First-principles data

With PBEsol, we obtain for AlCuNiTi (space group P4mm) a DOS within ~0.2 eV of EF of 0.844 states/eV per atom, an average vF of 3.460 10⁵ m/s, a degree of spin polarisation around EF of 8.08 % and a largest on-site spin moment of 0.220 Bohr magnetons.
With r2SCAN, we obtain for Heusler AlNi2Mn a magnetization M of 1.16 μ_B/atom.
With PBEsol, we obtain for TaTiO4 (space group P-4m2) (at p = 16 GPa) a magnetization M of 0.15 μ_B/atom.
With PET-OMAD-S (machine-learned potential), we obtain for Mo4VSi10 (space group I4/mmm) a V/N of 13.1 Å3/atom.